Calculated properties

- trigonal C5Si3TaTi (#156): WC mean density of states in a window of roughly ±0.4 eV centred on EF 0.201 states/eV per atom
- YAu2Ga2 (I4/mmm): PBEsol mean density of states in a window of roughly ±0.4 eV centred on EF 0.439 states/eV per atom
- orthorhombic Ag3Al2Ga (#59): LDA (remark: doubtful) mean density of states in a window of roughly ±0.4 eV centred on EF 0.231 states/eV per atom
- rhombohedral GeLa8S3Se4 (#166): PBEsol+D3(BJ) mean density of states in a window of roughly ±0.4 eV centred on EF 0.502 states/eV per atom
- hexagonal AlBi2Hf3Zr3 (#189), neutral Zr on the Bi site, 27-atom cell: r2SCAN mean density of states in a window of roughly ±0.4 eV centred on EF 0.599 states/eV per atom
- triclinic AgBa2Cu (#2), neutral C interstitial, 32-atom cell: WC mean density of states in a window of roughly ±0.4 eV centred on EF 0.654 states/eV per atom
- trigonal Sc3YZn8 (#156): LDA mean density of states in a window of roughly ±0.4 eV centred on EF 0.860 states/eV per atom
- rhombohedral GaRh4Sc3 (#166): LDA mean density of states in a window of roughly ±0.4 eV centred on EF 0.354 states/eV per atom
- tetragonal LuNi2Ru4Y5 (#139): vdW-DF2 mean density of states in a window of roughly ±0.4 eV centred on EF 0.526 states/eV per atom
- monoclinic Ge3Ni5Pt3Si5 (#8), Co-on-Ni substitution (next to 3 Ge, 3 Ni, 1 Pt and 3 Si), 1 in 10: r2SCAN mean density of states in a window of roughly ±0.4 eV centred on EF 0.299 states/eV per atom
- triclinic N4TiZr3 (#2), P-on-N substitution (next to 1 Ti and 5 Zr), 1 in 16: HISS mean density of states in a window of roughly ±0.4 eV centred on EF 0.314 states/eV per atom
- BaGaGe (P63/mmc): r2SCAN mean density of states in a window of roughly ±0.4 eV centred on EF 0.414 states/eV per atom
- orthorhombic CCo2MgRh (#47), Li-on-Mg substitution, 1 in 6: r2SCAN mean density of states in a window of roughly ±0.4 eV centred on EF 0.548 states/eV per atom, spin polarization near EF -18.95 %, cell spin magnetic moment 12.09 Bohr magnetons, maximum local spin moment 1.229 Bohr magnetons
- Zr6Sn2O (P4/mnc), neutral Sn-on-Zr antisite (14-fold site), 36-atom cell: rev-vdW-DF2 mean density of states in a window of roughly ±0.4 eV centred on EF 0.730 states/eV per atom
- LaAg4Si2 (P2/m): r2SCAN mean density of states in a window of roughly ±0.4 eV centred on EF 0.326 states/eV per atom
- triclinic Ag4Al7 (#1), neutral Al on the Ag site (site 3 of 4), 33-atom cell: PBEsol mean density of states in a window of roughly ±0.4 eV centred on EF 0.313 states/eV per atom
- ScRh3Si7 (R-3c), Sn substituting for Si (9-fold site), 1 in 28: r2SCAN mean density of states in a window of roughly ±0.4 eV centred on EF 0.190 states/eV per atom
- L12 Cu3Pd (#221), Au-on-Pd substitution, 1 in 8: AM05 mean density of states in a window of roughly ±0.4 eV centred on EF 0.321 states/eV per atom
- monoclinic C4Ca2FeMn3 (#5): r2SCAN (remark: doubtful) mean density of states in a window of roughly ±0.4 eV centred on EF 0.461 states/eV per atom, spin polarization near EF 5.24 %, maximum local spin moment 2.014 Bohr magnetons
- triclinic CdOZnZr4 (#2): MS1 mean density of states in a window of roughly ±0.4 eV centred on EF 0.766 states/eV per atom
- orthorhombic B6CaCrV (#44): PBEsol mean density of states in a window of roughly ±0.4 eV centred on EF 0.370 states/eV per atom, polycrystalline shear modulus in the Voigt-Reuss-Hill approximation 169.8 GPa, VRH Young's modulus 403.2 GPa, highest zone-center phonon frequency of the computed cell 892.8 cm-1, energy relative to the composition-weighted average of CaCr2B6 and CaV2B6 in their Immm forms 2.234 meV per atom, νH 0.187
- trigonal CrGeZr (#157), neutral Zr vacancy defect, 27-atom cell: rev-vdW-DF2 mean density of states in a window of roughly ±0.4 eV centred on EF 0.788 states/eV per atom, spin polarization near EF -4.41 %, cell spin magnetic moment 17.4 Bohr magnetons, maximum local spin moment 2.324 Bohr magnetons
- tetragonal BaBi4Cl2O6 (#139), neutral O vacancy defect (next to 2 Bi), 26-atom cell: HSE03 mean density of states in a window of roughly ±0.4 eV centred on EF 0.087 states/eV per atom
- tetragonal AlMo6Pt (#115): HSE06 mean density of states in a window of roughly ±0.4 eV centred on EF 0.589 states/eV per atom